First-principles data

Crystal; Symmetry; Case; Method; Remark; Result
SnSrF₄; P4/nmm; -; HSE06+D3; -; "maximum phonon frequency ω_max at Γ (HSE06, no NAC) 482 cm-1; HSE06 intensity of the strongest IR band as a share of the total IR intensity 39 %; HSE06 integrated intensity of the strongest infrared band 800 km/mol per formula unit; summed intensity of all IR-active modes per unit volume with the HSE06 hybrid functional 22.39 km/mol per Å³; position of the strongest IR peak (HSE06) 136 cm-1"
Ba2Hg(BO3)2; Pnnm; -; r²SCAN0; -; "calculated E_g (direct) 5.33 eV; ρ_calc 4.76 g cm⁻³; formation energy with respect to competing phases 39 meV atom⁻¹"
InBiO₂; P6₃/mmc; -; r²SCAN+rVV10; -; enthalpy of formation -1.4 eV atom⁻¹
Hf₂LiN₃; Immm; -; r²SCAN; -; "mean linear thermal expansion coefficient at 300 K within the full quasi-harmonic approximation (r2SCAN) 9.6 ×10⁻⁶ K⁻¹; degree of cancellation of the positive thermal expansivity contribution by negative-γ phonon modes at T = 300 K (r2SCAN meta-GGA) 0.00 %"
InScN₂; R-3m; -; r²SCAN+rVV10; -; volume 12 Å³ per atom
CAsOF7; P21/c; -; rev-vdW-DF2; -; total magnetic moment per atom 0.0 μB per atom
NpNaO₄; C2/m; -; r²SCAN+U; -; ρ_calc 6.23 g cm⁻³
ZnBr₂; Ibam; -; HSE06+D3; -; calculated VBM–CBM gap 4.8 eV
LaYScAlO6; P21; -; r²SCAN with the gap of HSE06, with independent particles; -; "largest principal refractive index in the long-wavelength limit 2.00; effective single-oscillator energy 10.6 eV"
SnPbTeSe; R3m; -; r²SCAN+rVV10; -; total magnetic moment per atom 0.0 μB per atom
Hf2S; P63/mmc; -; r²SCAN; -; enthalpy of formation -1.2 eV atom⁻¹
SnAl₂ZnAs₄; I-42m; -; a thermal average over PBEsol's bands (fitted to HSE06's, with spin-orbit coupling); -; n-type conductivity effective mass from HSE06 bands 0.188 m_0
Ir₂Si₃; P6₃/mmc; wavelength: 633, thickness: 10; r²SCAN, for the best-conducting or the mean polarisation; above a zero of ε1 at 2.05 eV that is too damped to count; first plasmon energy E_p (best-conducting or mean polarisation) 22.16 eV
V₃Ir₂RhO₁₂; Imm2; -; r²SCAN+U; -; total magnetic moment per atom 0.0 μB per atom
Ca2Ru2O7; Ima2; -; HSE; -; calculated E_g (direct) 1.75 eV
ZrTaTe6; Pm; -; r²SCAN+D4; -; enthalpy of formation -0.6 eV atom⁻¹